Relaxed structures from a DFT study of the aqueous equilibrium [Ce(HO2)2(H2O)5]²⁺ ⇌ [Ce(HO2)(O2)(H2O)5]⁺ + H⁺; ligand, in any protonation state: peroxide

They can include metastable forms and fragments. Learned potentials proposed many of the starting structures.

A dissolved species (1 Ce, 11 H and 9 O atoms, charge +1, singlet), relaxed in B3LYP-D4 in a continuum of water:
21
pbc="F F F"
Ce -0.069 0.378 -0.074
O -1.272 2.181 -0.058
O 0.007 2.453 0.548
O 1.289 -1.401 -0.369
O 0.056 -2.156 -0.327
O -0.743 0.082 -2.535
O 1.749 1.294 -1.66
O 1.993 0.697 1.427
O -0.751 -0.337 2.27
O -2.499 -0.467 -0.202
H 0.055 -2.557 0.563
H -1.493 -0.525 -2.642
H -0.055 -0.251 -3.134
H 2.276 0.609 -2.102
H 2.394 1.858 -1.205
H 1.9 1.307 2.176
H 2.382 -0.112 1.793
H -0.027 -0.633 2.845
H -1.428 -1.031 2.323
H -3.135 0.015 0.351
H -2.627 -1.404 0.012

A dissolved species (1 Ce, 9 H and 8 O atoms, charge +1, singlet), relaxed in B3LYP-D4 in a continuum of water:
18
pbc="F F F"
Ce -0.642 0.344 -0.077
O -1.444 2.327 0.148
O -1.406 1.979 -1.247
O -2.224 -0.937 1.375
O -2.269 -1.177 -0.054
O 1.708 1.085 -0.707
O -0.602 -0.555 -2.461
O 0.177 0.92 2.257
O 0.843 -1.709 0.436
H -1.781 -1.729 1.736
H 1.789 2.034 -0.897
H 2.403 0.89 -0.058
H -0.018 -1.316 -2.614
H -0.37 0.092 -3.146
H 0.796 1.666 2.315
H 0.61 0.189 2.727
H 1.802 -1.594 0.335
H 0.628 -2.511 -0.068

A dissolved species (1 Ce, 13 H and 10 O atoms, charge +1, singlet), relaxed in B3LYP-D4 in a continuum of water:
24
pbc="F F F"
Ce 0.094 0.192 0.041
O 1.355 1.863 0.63
O 0.912 2.067 -0.719
O -1.501 -1.038 1.087
O -2.123 -1.086 -0.218
O -1.774 1.918 0.466
O 0.043 0.549 2.694
O -0.633 0.468 -2.392
O 2.348 -0.318 -1.323
O 1.785 -1.22 1.427
O 0.355 -2.207 -1.021
H -2.859 -0.449 -0.151
H -2.093 2.379 -0.326
H -2.571 1.621 0.933
H -0.811 0.341 3.103
H 0.222 1.474 2.926
H -1.518 0.128 -2.6
H -0.615 1.374 -2.739
H 3.033 -0.692 -0.746
H 2.674 0.564 -1.563
H 1.52 -1.043 2.345
H 1.67 -2.176 1.301
H -0.476 -2.553 -1.383
H 0.965 -2.155 -1.773

A dissolved species (1 Ce, 7 H and 7 O atoms, charge +1, singlet), relaxed in B3LYP-D4 in a continuum of water:
15
pbc="F F F"
Ce -0.658 0.334 0.243
O -1.549 2.238 0.576
O -2.175 1.621 -0.563
O -1.474 -1.968 0.753
O -1.648 -0.945 1.763
O -0.753 -0.719 -2.027
O 1.319 1.431 -0.923
O 1.287 0.04 1.839
H -0.746 -2.523 1.095
H -0.384 -1.608 -2.155
H -0.456 -0.195 -2.789
H 2.011 0.845 -1.271
H 1.788 2.128 -0.435
H 2.181 0.046 1.459
H 1.257 -0.725 2.436

A dissolved species (1 Ce, 13 H and 10 O atoms, charge +1, singlet), relaxed in B3LYP-D4 in a continuum of water:
24
pbc="F F F"
Ce 0.378 -0.137 0.065
O 2.424 -0.419 -0.608
O 1.876 -1.679 -0.195
O -2.73 -0.684 -0.913
O -1.849 0.258 -0.272
O -0.85 -2.406 -0.104
O 0.059 -0.572 -2.465
O -0.606 1.939 1.413
O -0.338 -1.069 2.361
O 1.035 2.033 -1.106
O 1.941 0.687 1.983
H -2.668 -0.448 -1.857
H -1.696 -2.121 -0.518
H -0.438 -3.024 -0.727
H -0.61 -1.253 -2.644
H -0.251 0.216 -2.94
H -0.173 2.787 1.228
H -1.525 2.05 1.119
H -0.645 -1.981 2.222
H 0.385 -1.134 3.006
H 0.305 2.62 -1.363
H 1.584 1.937 -1.9
H 1.605 1.381 2.572
H 2.785 1.02 1.641

A dissolved species (1 Ce, 9 H and 8 O atoms, charge +1, singlet), relaxed in B3LYP-D4 in a continuum of water:
18
pbc="F F F"
Ce 0.402 -0.308 0.416
O 2.101 0.975 -0.192
O 2.804 -0.286 -0.233
O 0.855 -2.434 -0.026
O -0.531 -2.652 0.316
O -0.229 2.178 0.674
O -2.104 -0.103 0.659
O -0.23 -0.039 -2.048
O 0.777 -0.357 2.5
H 2.892 -0.484 -1.186
H -0.971 2.48 0.125
H 0.03 0.808 -2.447
H -2.551 0.731 0.443
H 1.06 0.404 3.031
H -2.642 -0.805 0.256
H 0.483 2.82 0.518
H -1.173 -0.144 -2.258
H -0.972 -2.785 -0.546

A dissolved species (1 Ce, 9 H and 8 O atoms, charge +1, singlet), relaxed in B3LYP-D4 in a continuum of water:
18
pbc="F F F"
Ce -0.698 0.094 -0.236
O -1.235 1.862 -1.467
O -0.206 1.344 -2.342
O -2.392 0.551 1.117
O -1.479 1.5 1.711
O -1.795 -1.389 -1.268
O 1.405 1.397 0.447
O 1.28 -1.186 -1.213
O -0.026 -1.425 1.693
H 0.556 1.938 -2.195
H -1.208 1.075 2.548
H -1.501 -2.136 -1.811
H 2.231 0.887 0.431
H 1.381 1.827 1.317
H 1.837 -1.663 -0.576
H 1.894 -0.671 -1.761
H -0.745 -1.954 2.075
H 0.7 -2.049 1.53

A dissolved species (1 Ce, 11 H and 9 O atoms, charge +1, singlet), relaxed in B3LYP-D4 in a continuum of water:
21
pbc="F F F"
Ce -0.339 -0.449 -0.285
O -1.998 -0.847 -1.611
O -2.46 -0.867 -0.247
O 0.645 -2.231 -1.209
O 1.882 -1.673 -0.698
O 0.637 0.521 -2.467
O -1.16 0.488 2.02
O -0.174 -2.133 1.634
O 1.519 1.066 0.696
O -1.078 2.014 -0.612
H 2.096 -2.233 0.072
H 0.953 1.438 -2.425
H 1.387 0.007 -2.808
H -0.643 1.249 2.33
H -2.081 0.794 2.011
H 0.491 -2.839 1.66
H -0.17 -1.725 2.515
H 2.39 0.948 0.285
H 1.327 2.015 0.625
H -1.443 2.188 -1.495
H -1.78 2.269 0.008

A dissolved species (1 Ce, 9 H and 8 O atoms, charge +1, singlet), relaxed in B3LYP-D4 in a continuum of water:
18
pbc="F F F"
Ce -0.644 0.18 0.291
O -1.502 2.047 -1.137
O -2.18 0.768 -1.212
O -1.811 -0.444 1.982
O -1.315 0.887 2.208
O 0.873 -0.399 -1.726
O -1.454 -2.146 -0.353
O 1.271 -1.211 1.21
O 1.07 2.031 0.671
H -0.876 -2.627 -0.968
H 0.82 0.218 -2.474
H 2.133 -0.767 1.255
H 1.714 1.886 1.383
H -0.993 2.098 -1.969
H 1.82 -0.49 -1.533
H 1.112 -1.558 2.104
H -1.632 -2.765 0.374
H 1.594 2.29 -0.105

A dissolved species (1 Ce, 7 H and 7 O atoms, charge +1, singlet), relaxed in B3LYP-D4 in a continuum of water:
15
pbc="F F F"
Ce -0.033 0.663 -0.292
O -1.404 2.303 -0.391
O -0.184 2.733 0.231
O 1.294 -1.131 -1.56
O 1.049 0.171 -2.141
O -2.122 -0.463 -1.112
O 2.095 1.06 0.994
O -0.357 -0.869 1.654
H 0.414 -1.357 1.988
H 2.688 0.301 1.119
H -2.117 -1.431 -1.197
H -2.973 -0.238 -0.701
H 0.681 -1.722 -2.039
H -1.074 -1.521 1.589
H 2.042 1.5 1.858

A dissolved species (1 Ce, 9 H and 8 O atoms, charge +1, singlet), relaxed in B3LYP-D4 in a continuum of water:
18
pbc="F F F"
Ce 0.092 -0.381 0.724
O -0.861 -2.076 1.638
O 0.566 -2.197 1.772
O -0.081 1.211 2.27
O 1.359 1.269 2.113
O -0.371 -1.512 -1.511
O 0.053 1.683 -0.845
O 2.408 -0.531 -0.31
O -2.383 0.17 0.494
H -1.308 -1.67 -1.712
H 2.57 -1.267 -0.923
H -0.059 1.495 -1.791
H -3 -0.577 0.424
H -0.617 2.354 -0.635
H -0.004 -1.087 -2.304
H 2.731 0.263 -0.766
H -2.604 0.762 -0.243
H 1.511 2.089 1.604

A dissolved species with 12 outer waters (1 Ce, 35 H and 21 O atoms, charge +1, singlet), relaxed in B3LYP-D4 in a continuum of water:
57
pbc="F F F"
Ce -0.231 0.66 -0.843
O -1.352 2.316 -1.675
O -0.679 2.78 -0.494
O 1.258 -1.145 -0.822
O 0.007 -1.867 -0.748
O -0.605 -0.138 -3.242
O 1.575 1.561 -2.295
O 1.549 1.54 0.785
O -0.855 0.036 1.612
O -2.551 -0.28 -0.856
H 0.011 -2.351 0.134
H -1.407 -0.682 -3.292
H 0.138 -0.743 -3.474
H 1.882 1.211 -3.168
H 2.345 2.003 -1.865
H 1.246 2.162 1.5
H 1.986 0.773 1.224
H -0.069 -0.345 2.035
H -1.532 -0.687 1.612
H -3.246 0.398 -0.637
H -2.67 -0.997 -0.197
O -0.189 -3.806 -2.789
H 0.13 -4.655 -2.448
H -0.182 -3.202 -2.015
O 1.204 -2.238 3.432
H 1.76 -1.692 2.822
H 0.713 -1.601 3.974
O -0.228 -3.32 1.442
H 0.27 -2.981 2.236
H 0.027 -4.248 1.327
O 2.573 -0.883 1.515
H 2.151 -1.133 0.65
H 3.523 -1.048 1.41
O 0.715 3.308 2.637
H 1.32 3.394 3.389
H -0.116 2.929 3.012
O -2.816 3.369 1.098
H -2.012 3.215 0.539
H -2.563 2.984 1.964
O 2.365 0.526 -4.699
H 2.202 -0.405 -4.426
H 3.32 0.586 -4.85
O -4.389 1.592 -0.224
H -5.077 1.255 0.369
H -3.878 2.255 0.314
O 1.658 -1.796 -3.449
H 1.163 -2.642 -3.475
H 1.689 -1.572 -2.486
O -2.598 -2.025 1.312
H -3.297 -2.244 1.946
H -1.888 -2.702 1.418
O 3.46 2.782 -0.733
H 2.882 2.37 -0.047
H 4.31 2.324 -0.66
O -1.645 2.071 3.28
H -1.421 1.257 2.766
H -1.935 1.772 4.154

A dissolved species with 12 outer waters (1 Ce, 35 H and 21 O atoms, charge +1, singlet), relaxed in B3LYP-D4 in a continuum of water:
57
pbc="F F F"
Ce -0.207 0.816 -0.23
O -1.239 2.737 -0.561
O -0.057 2.957 0.225
O 0.992 -1.142 -0.464
O -0.296 -1.733 -0.222
O -1.169 0.286 -2.485
O 1.365 1.511 -2.044
O 2.047 1.252 1.015
O -0.593 0.509 2.232
O -2.678 0.161 0.175
H -0.275 -2.008 0.742
H -2.008 -0.223 -2.548
H -0.549 -0.045 -3.174
H 1.35 0.948 -2.851
H 2.316 1.589 -1.771
H 1.868 1.713 1.867
H 2.447 0.388 1.268
H 0.031 1.017 2.8
H -0.507 -0.44 2.473
H -3.099 0.945 0.604
H -2.848 -0.618 0.756
O 3.037 -1.31 1.253
H 2.221 -1.486 0.722
H 2.997 -1.896 2.023
O 2.38 -2.057 -2.568
H 2.322 -3.019 -2.671
H 1.801 -1.83 -1.792
O 3.883 1.682 -1.044
H 3.414 1.7 -0.183
H 4.2 0.749 -1.115
O 4.578 -1.018 -1.107
H 3.915 -1.42 -1.711
H 4.216 -1.209 -0.216
O -0.484 4.255 2.554
H -1.398 4.123 2.847
H -0.427 3.806 1.669
O 0.972 -0.307 -4.077
H 1.17 -0.237 -5.023
H 1.523 -1.044 -3.715
O 1.149 2.27 3.406
H 1.56 2.338 4.28
H 0.59 3.079 3.278
O -2.594 -3.301 -1.021
H -3.042 -2.588 -1.529
H -1.665 -3.005 -0.992
O -3.431 2.64 1.042
H -2.62 2.834 0.505
H -3.173 2.815 1.96
O -3.58 -0.955 -2.14
H -3.503 -0.457 -1.291
H -4.411 -0.677 -2.552
O -3.114 -2.256 1.46
H -3.97 -2.502 1.841
H -3.034 -2.752 0.604
O -0.591 -2.229 2.361
H -1.559 -2.4 2.25
H -0.224 -2.956 2.886

A dissolved species with 12 outer waters (1 Ce, 33 H and 20 O atoms, charge +1, singlet), relaxed in B3LYP-D4 in a continuum of water:
54
pbc="F F F"
Ce -1.393 0.646 -0.114
O -1.468 2.817 0.206
O -1.812 2.486 -1.155
O -3.119 0.057 1.528
O -3.468 -0.092 0.13
O 0.942 0.409 -1.095
O -2.011 -0.021 -2.419
O -0.046 0.917 2.019
O -0.664 -1.83 0.255
H -2.997 -0.901 1.84
H 1.18 1.177 -1.68
H 1.683 0.318 -0.448
H -1.964 -0.99 -2.613
H -1.445 0.431 -3.104
H 0.691 1.575 1.968
H 0.387 0.051 2.224
H -0.02 -1.846 1.005
H -0.18 -2.16 -0.527
O 3.057 0.146 0.628
H 2.971 -0.585 1.261
H 3.914 0.011 0.193
O -1.165 -1.871 4.361
H -1.351 -0.904 4.494
H -1.162 -2.278 5.24
O 2.16 2.507 1.693
H 2.652 2.845 2.457
H 2.671 1.734 1.358
O 1.399 2.616 -2.562
H 2.296 2.785 -2.886
H 1.266 3.221 -1.779
O 0.811 -1.617 2.527
H 0.217 -1.841 3.286
H 1.692 -1.954 2.747
O 0.933 4.016 -0.306
H 1.498 3.588 0.374
H 0.035 3.656 -0.096
O -2.712 -2.449 2.157
H -2.047 -2.568 1.45
H -2.184 -2.377 2.988
O -1.602 0.815 4.33
H -1.194 1.328 5.044
H -1.052 0.996 3.533
O -1.708 -2.69 -2.959
H -2.142 -3.25 -2.297
H -0.763 -2.668 -2.694
O 0.901 -2.07 -2.217
H 1 -1.149 -1.865
H 1.721 -2.536 -1.997
O -0.406 1.187 -4.225
H 0.124 0.405 -4.511
H 0.21 1.737 -3.696
O 0.895 -1.172 -4.88
H 0.961 -1.573 -3.984
H 1.81 -1.085 -5.186

A dissolved species with 12 outer waters (1 Ce, 33 H and 20 O atoms, charge +1, singlet), relaxed in B3LYP-D4 in a continuum of water:
54
pbc="F F F"
Ce -1.863 -0.508 0.116
O -2.668 1.531 -0.032
O -2.742 0.897 -1.324
O -3.486 -1.244 1.829
O -3.54 -1.889 0.535
O 0.355 0.033 -0.93
O -2.035 -1.886 -1.984
O -1.032 0.523 2.208
O -0.363 -2.461 0.804
H -2.969 -1.899 2.404
H 0.17 0.729 -1.614
H 1.048 0.391 -0.307
H -1.498 -2.701 -1.867
H -1.642 -1.449 -2.783
H -0.457 1.326 2.173
H -0.671 -0.054 2.925
H 0.513 -2.191 1.178
H -0.189 -3.058 0.035
O -1.212 3.78 0.131
H -1.814 4.461 0.467
H -1.77 2.96 0.017
O -0.707 -0.783 -4.126
H 0.135 -1.182 -3.823
H -0.632 0.156 -3.851
O -0.615 1.684 -2.831
H -0.398 2.644 -2.752
H -1.463 1.551 -2.34
O 1.882 -1.537 2.022
H 2.715 -2.031 2.041
H 2.088 -0.653 1.621
O -0.085 -3.814 -1.526
H 0.08 -4.747 -1.728
H 0.606 -3.285 -1.995
O 0.52 2.757 1.947
H 0.661 3.335 2.711
H -0.068 3.253 1.32
O 4.506 1.874 -0.192
H 4.488 1.943 -1.16
H 5.285 1.326 -0.003
O 0.064 -1.196 4.03
H 0.848 -1.37 3.454
H 0.41 -0.879 4.877
O -0.11 4.344 -2.318
H -0.47 4.229 -1.404
H 0.831 4.541 -2.196
O 2.162 0.882 0.838
H 1.701 1.633 1.279
H 3.009 1.234 0.474
O -1.901 -2.942 3.067
H -1.315 -2.392 3.63
H -1.37 -3.02 2.242
O 1.436 -1.862 -2.621
H 2.398 -1.795 -2.716
H 1.176 -1.183 -1.951
